Calculated properties

## molybdenum (Mo) (Im-3m, No. 229), ordered alloy with Os on 1 of 16 Mo sites, uncharged Mo15Os ordered cell, symmetry Pm-3m, pulled along [100] under uniaxial stress
DFT (r2SCAN) results
distance between the Mo-Mo neighbours that the load stretches most (at 11.2% tensile strain): 3.535 Å
distance between the Mo-Mo neighbours that the load stretches most (at 12.5% tensile strain): 3.581 Å
distance between the Mo-Mo neighbours that the load stretches most (at 13.8% tensile strain): 3.624 Å
distance between the Mo-Mo neighbours that the load stretches most (at 15% tensile strain): 3.642 Å